Calculated properties

- reaction Rh(cod)(Cp)* → Rh(cyclo[CCHCHCHCH])(cod)* + H* on Rh(111) precovered with 7.6 CO per nm², 1.57 nm² cell, cod: 1,5-cyclooctadiene: harmonic transition-state theory on optB88-vdW//rev-vdW-DF2 (remark: the same calculation in rev-vdW-DF2 missed its lab check on clean surfaces' barriers; may be too fast, as any rise to the separated fragments isn't counted) log10 of the forward rate constant in s⁻¹ (200 °C) 5.0, log10 of the forward rate constant in s⁻¹ (300 °C) 6.6, log10 of the forward rate constant in s⁻¹ (400 °C) 7.6
- the first transition state in the aqueous cleavage of the Zr-O bond of ZrF3-OZr(OH)3 (a cluster model of ZrO2) by HF with H3O⁺, 3 further explicit waters, etchant at 1 mol/L, its parts already together, a path on which the metal first binds the new group; at this point: Zr-F forms and H transfer: ωB97M-V/SMD//B3LYP-D4 Zr-O Wiberg bond order (bond to the leaving group) 0.51, intrinsic atomic orbital charge on the central Zr 1.91 e, intrinsic atomic orbital charge on the leaving O -0.81 e, Zr-F Wiberg bond order (forming bond) 0.08
- α-aluminium oxide in R-3c, C atom occupying an Al lattice site next to a Zr atom occupying an Al lattice site (C_Al–Zr_Al), charge -1, spin 1/2, about C1 symmetry, nucleus: Al with 6 O at 1.81 to 1.97 Å, 2.68 Å from the atom with the most spin: PBEsol on HSE06 geometries (remark: this charge is never the stable one; the isotropic part lacks core polarization) isotropic ²⁷Al hyperfine coupling a 72.5 MHz, axial ²⁷Al hyperfine coupling b (A∥ = a + 2b) 2.98 MHz
- bare wurtzite ZnO(10-10), reaction Zr(NMe2)4 → Zr(NMe2)3* + NMe2* (dissociative adsorption), 1.34 nm² cell: RPBE//r2SCAN+rVV10 (remark: r2SCAN+rVV10 missed its lab check on barriers; a higher saddle may lie on the way; crowded by its periodic images; the saddle covers only a later part of the step) activation barrier (from the adsorbed state) -0.03 eV, transition-state energy (relative to the separated reactants) -0.54 eV
- otherwise chlorine-terminated Si(001)-2×1 surface, reaction F* + H* → HF(g) (recombinative desorption) at the two atoms of one dimer (Si-F and Ge-H), cell area 2.36 nm²: r2SCAN+rVV10 zero-point correction to the activation barrier -0.06 eV, zero-point correction to the reaction energy (to the separated products) -0.04 eV
- amorphous Ga-Zn oxide (Ga:Zn = 1:2), O atom (bonded to 4 Zn; 3.67 Å from the defect) at an O vacancy holding one H (charge -1; as H on metal; the missing O was bonded to 1 Ga and 2 Zn; nearest metals Zn at 1.4 Å, Ga at 1.6 Å, Zn at 2.3 Å, Zn at 3.2 Å and Zn at 3.3 Å): DFT-r2SCAN (remark: such values missed their lab check; a learned potential made the glass; metals trap two of the electrons, and in HSE06 such forms are almost never as stable as charge +1) quadrupole coupling C_Q of ¹⁷O 4.02 MHz, field-gradient asymmetry η 0.38
- second intermediate in the aqueous cleavage of the Si-N bond of Si(OH)3-NHSi(OH)3 (a cluster model of silicon nitride) by HF2⁻ with NH4⁺, 3 further explicit waters, etchant at 1 mol/L, its parts already together, associative path; at this point: adduct: ωB97M-V/SMD//B3LYP-D4 Si-N Wiberg bond order (bond to the leaving group) 0.39, intrinsic atomic orbital charge on the central Si 1.91 e, intrinsic atomic orbital charge on the leaving N -0.97 e, Si-F Wiberg bond order (new bond) 0.53
- one Ti atom dissolved in the fluorosilicate dielectric (SiOF) with 7% F, for q = 0, averaged over cells with only the lowest-energy site of each counted: DD-PBE0 on r2SCAN geometries (remark: not checked against measurements; the glass is a bond-switching model) solution energy (against a free Ti atom) -1.88 eV
- NiCp2 adsorbed on Ni/Si-terminated NiSi(111) precovered with 5.2 Cl per nm², 1.54 nm² cell: rev-vdW-DF2 (remark: the layer rearranges into a higher form than its reference, and a lower one may exist; the search may have missed a lower arrangement of the layer) net Bader charge on the adsorbate -0.70 e, work function change on adsorption -0.79 eV, highest harmonic wavenumber of the adsorbate 3158 cm-1
- AlN(0001), with three F for every four top Al atoms, surface Al atom (bonded to 3 N; 1.8 Å below the adsorbate-free surface's top heavy atom) beside intact adsorbed EtSH, coverage 1.00 per nm²: HSE06 ΔSCF on r2SCAN+rVV10 geometries (remark: its lab check passed, but had no case like this; the slab has an unscreened polarization field; the slab's own field lowers the top's lines by roughly 0.55 eV against the substrate's; its calibration, in a metal, may not carry over; a bond of the surface opens) core-level Al 2p3/2 binding energy (from the vacuum level of the adsorbate-free surface, calibrated to one measured line) 80.84 eV
- diffusion of C along the Σ9 (114)[1-10] symmetric tilt grain boundary of fcc Ir: DFT-PBEsol (remark: the same calculation in r2SCAN missed its lab check) energy of the substitutional C above the most stable state of C there 1.53 eV, energy of the interstitial C above the most stable state of C there 0.00 eV
- the reaction Cu(hfac)(vtms)* → Cu(hfac)* + vtms* on Al-terminated θ-CuAl2(001) precovered with 21.9 Cu per nm², 1.83 nm² cell, hfac: hexafluoroacetylacetonate, vtms: vinyltrimethylsilane, SiC5H12: harmonic transition-state theory on rev-vdW-DF2 (remark: this method missed its lab check on clean surfaces' barriers; the surface itself rearranges; the layer rearranges into a lower form than its reference; it may split as it lands; counts from the reactant's rearranged layer; the layer is metastable; may be too fast, as any rise to the separated fragments isn't counted) log10 of the forward rate constant in s⁻¹ (200 °C) 10.5, log10 of the forward rate constant in s⁻¹ (300 °C) 10.9, log10 of the forward rate constant in s⁻¹ (400 °C) 11.1